1. HfTiNb2N4 [Pmm2]: r2SCAN DOS near EF (about ±0.4 eV) 0.392 states/eV per atom
2. AuInSn [R-3m], (0001) surface, 7.6 Å film: PBE+D3(BJ) (remark: doubtful: it includes the strain energy of another functional's geometry) surface energy per unit area 0.73 J/m^2
3. rhombohedral LiBiO₃ [R3̄c, No. 167], (112̄0) facet, 10.9 Å film: PBE E_vac − E_CBM 7.20 eV
4. Hf2TiWSi8 [C222]: PBE DOS near EF (about ±0.4 eV) 0.305 states/eV per atom
5. Li2CdZnP2 [R3m], (11-20) surface, 6.3 Å film: PBEsol (remark: doubtful: it includes the strain energy of another functional's geometry) surface energy per unit area 0.67 J/m^2
6. monoclinic HSnPO₃ [Cc, No. 9], 2D slab, 2 layers: TPSS ionization potential 5.93 eV
7. hexagonal NbSiC₂ [P6₃mc, No. 186], substitutional Bi on the Si site, 1 in 8: PBEsol DOS near EF (about ±0.4 eV) 0.375 states/eV per atom
8. Sc5AlN6 [C2/m], (100) surface, 6.6 Å film: HSE06+D3(BJ) calculated band gap 1.54 eV
9. TiZrCN [P4/mmm]: r2SCAN volume per atom 11.4 Å^3/atom
10. GaSe, 2D slab: PBE E_vac − E_CBM 4.01 eV
11. Zn3O2S [Imm2]: PBE calculated smallest direct gap 0.481 eV
12. hexagonal NaLiO [P6₃/mmc, No. 194], neutral missing Na atom, 24-atom cell, from the pure elements: MACE-MPA-0 (machine-learned potential) formation enthalpy 1.21 eV
13. rhombohedral ordered Si₂.₅GeSn₀.₅C [R3m, No. 160]: r2SCAN ΔEf 0.47 eV per atom
14. monoclinic ordered Mg₀.₂₅Cd₀.₇₅O [Cm, No. 8], (010) facet, 8.9 Å film: HSE06 calculated band gap 2.22 eV
15. cubic CuNi₂O₄ [Fd3̄m, No. 227]: PBE (remark: doubtful) DOS near EF (about ±0.4 eV) 0.546 states/eV per atom, spin polarisation in the vicinity of the Fermi level 59.55 %
16. tetragonal RuCoNiCu [I4̄m2, No. 119]: SevenNet-0 (machine-learned potential) (remark: without LO-TO splitting) highest phonon wavenumber at q = 0 (without LO–TO splitting) 227 cm-1